Calculated properties

SnSi3C4 (space group P3m1), +2.25% (0001) biaxial strain by PBE -> lattice constant a 3.289 Å, lattice constant c 10.56 Å, density 4.213 g/cm³, mean distance to the nearest neighbour 1.928 Å, shortest distance from Si to its first shell of neighbours 1.866 Å, longest distance from Si to its first shell of neighbours 1.993 Å
Cu2CdTiTe4 (space group I-42m), ε_[110] = -1%, uniaxial by PBE -> lattice constant a 6.184 Å, lattice constant c 12.37 Å, density 5.600 g/cm³, mean distance to the nearest neighbour 2.645 Å, shortest distance from Cd to its first shell of neighbours 2.863 Å, longest distance from Cd to its first shell of neighbours 2.865 Å
FeCoNi2 (space group R-3m), -1.5% biaxial strain in the (0001) plane by PBEsol -> lattice constant a 2.421 Å, lattice constant c 24.46 Å, density 9.317 g/cm³, mean distance to the nearest neighbour 2.421 Å, shortest distance from Ni to its first shell of neighbours 2.421 Å, longest distance from Ni to its first shell of neighbours 2.483 Å
Pb2BiNbO6 (space group Amm2), ε_[001] = -2%, uniaxial by PBE -> lattice constant a 8.089 Å, lattice constant b 6.423 Å, lattice constant c 6.881 Å, density 7.546 g/cm³, mean distance to the nearest neighbour 2.074 Å, shortest distance from Nb to its first shell of neighbours 1.829 Å